r²SCAN gives gallium replacing aluminum adjacent to zirconium replacing aluminum in corundum (aluminium oxide) (charge +1) (remark: such values missed their lab check) an initial-state O 1s binding-energy shift from the perfect crystal (mean over 3 atoms 1.5 Å from the defect's centre) of 0.68 eV, an initial-state O 1s binding-energy shift from the perfect crystal (mean over 3 atoms 2.8 Å from the defect's centre) of 0.64 eV and an initial-state O 1s binding-energy shift from the perfect crystal (mean over 3 atoms 2.9 Å from the defect's centre) of 0.86 eV.

r²SCAN predicts that lanthanum replacing hafnium adjacent to tantalum replacing hafnium in HZO in Pc (polar orthorhombic phase, Hf and Zr in alternate (001) planes, charge -2) (remark: such values missed their lab check; the ground state's spin is unsure) has an initial-state O 1s binding-energy shift from the perfect crystal (one atom 1.3 Å from the defect's centre) of -0.04 eV, an initial-state O 1s binding-energy shift from the perfect crystal (one atom 1.9 Å from the defect's centre) of 0.51 eV, an initial-state O 1s binding-energy shift from the perfect crystal (one atom 2.4 Å from the defect's centre) of -0.16 eV, an initial-state O 1s binding-energy shift from the perfect crystal (one atom 2.8 Å from the defect's centre) of -0.46 eV, an initial-state O 1s binding-energy shift from the perfect crystal (one atom 2.9 Å from the defect's centre) of -0.43 eV and an initial-state O 1s binding-energy shift from the perfect crystal (one atom 3.0 Å from the defect's centre, the lower in value of 2 sorts there) of -0.45 eV.

r²SCAN gives strontium replacing hafnium adjacent to a lithium interstitial in monoclinic hafnium dioxide in P21/c (charge -1) (remark: such values missed their lab check) an initial-state O 1s binding-energy shift from the perfect crystal (one atom 0.5 Å from the defect's centre) of -0.50 eV, an initial-state O 1s binding-energy shift from the perfect crystal (one atom 2.5 Å from the defect's centre) of -0.46 eV, an initial-state O 1s binding-energy shift from the perfect crystal (one atom 2.6 Å from the defect's centre) of -0.09 eV, an initial-state O 1s binding-energy shift from the perfect crystal (one atom 2.8 Å from the defect's centre) of -0.44 eV, an initial-state O 1s binding-energy shift from the perfect crystal (one atom 3.0 Å from the defect's centre, the lower in value of 2 sorts there) of -0.64 eV and an initial-state O 1s binding-energy shift from the perfect crystal (one atom 3.0 Å from the defect's centre, the higher in value of 2 sorts there) of 0.03 eV.

r²SCAN gives In on Ga's site next to Si on Ga's site in β-Ga2O3 in C2/m (charge +1, on the Ga site with 6 O at 1.94 to 2.07 Å and the Ga site with 4 O at 1.84 to 1.87 Å) (remark: such values missed their lab check) an initial-state O 1s binding-energy shift from the perfect crystal (one atom 0.9 Å from the defect's centre) of 0.86 eV, an initial-state O 1s binding-energy shift from the perfect crystal (one atom 2.2 Å from the defect's centre) of 0.85 eV, an initial-state O 1s binding-energy shift from the perfect crystal (one atom 2.3 Å from the defect's centre) of 0.26 eV, an initial-state O 1s binding-energy shift from the perfect crystal (one atom 2.4 Å from the defect's centre) of 0.35 eV, an initial-state O 1s binding-energy shift from the perfect crystal (one atom 2.8 Å from the defect's centre) of 0.74 eV and an initial-state O 1s binding-energy shift from the perfect crystal (mean over 2 atoms 2.9 Å from the defect's centre) of 0.45 eV.